compound; symmetry; functional; result
K1 Li1 S5 U2; I4/mcm; DFT-r2SCAN; "hole effective mass in the ab plane 5.4 m_0; mh* along c 18 m_0"
AgSbS3; R-3; r2SCAN+rVV10; "hole effective mass in the ab plane 0.58 m_0; mh* along c 6.6 m_0"
Cs2 O6 Pb1 Te2; R-3m; DFT-r2SCAN; "hole effective mass in the ab plane 1.9 m_0; mh* along c 31 m_0"
Fe1 Li1 O4 Si1; Pc; r2SCAN+U; "effective mass of holes in a direction inclined at 23° to [101] 4.3 m_0; effective mass of holes in a direction inclined at 8° to [10−1] 18 m_0"
Au2 Cs1 Rb1 Te4 Zr1; P2; r2SCAN+rVV10; "hole mass 2° off the ab-plane normal 0.47 m_0; hole effective mass mh* at 2° from [100] 1.2 m_0; mh* along b 2.5 m_0"
C8H8AgF3N4O3S; P-1; r2SCAN+rVV10; "hole eff. mass (12° from bc-plane normal) 11 m_0; effective mass of holes in a direction inclined at 10° to [01−1] 28 m_0; effective mass of holes in a direction inclined at 11° to [011] 38 m_0"
Bi1 Ga1 O6 W1; P-31c; DFT-r2SCAN; "hole effective mass in the ab plane 0.64 m_0; mh* along c 0.51 m_0"
C12H34Cl2N2O2; P-1; r2SCAN+rVV10; "effective mass of holes at 12° to the c-axis 9.9 m_0; effective mass of holes in a direction inclined at 16° to [111] 26 m_0"
B1 Cl2 Cs1 F4 Pb1; P-4m2; DFT-r2SCAN; "hole effective mass in the ab plane 0.43 m_0; mh* along c 23 m_0"
As1 Cs2 H3 O8 Se1; P-1; DFT-r2SCAN; "effective mass of holes in a direction inclined at 23° to [111] 18 m_0; hole eff. mass (24° from bc-plane normal) 32 m_0"
Ca1 Hf1 O6 Te1; P-31c; DFT-r2SCAN; "hole effective mass in the ab plane 5.5 m_0; mh* along c 12 m_0"
B2 Ba2 Cu1 O6; C2/m; DFT-r2SCAN; mh* along b 2.9 m_0
C7H15N3O6; P1; r2SCAN+rVV10; "hole effective mass mh* at 4° from [100] 2.0 m_0; hole mass mh at 20° off the b-axis 18 m_0"
C14H11N5; P-1; r2SCAN+rVV10; "effective mass of holes in a direction inclined at 24° to [1−10] 2.9 m_0; hole mass 23° off the ab-plane normal 6.0 m_0; effective mass of holes in a direction inclined at 12° to [110] 12 m_0"
Ga2 Sn1 Te4; Cccm; r2SCAN+rVV10; "mh* along b 0.42 m_0; mh* along c 0.60 m_0; effective mass of holes in the a direction 0.88 m_0"
Cr3 Li3 O8 Si1; R-3m; r2SCAN+U; "hole effective mass in the ab plane 4.1 m_0; mh* along c 8.5 m_0"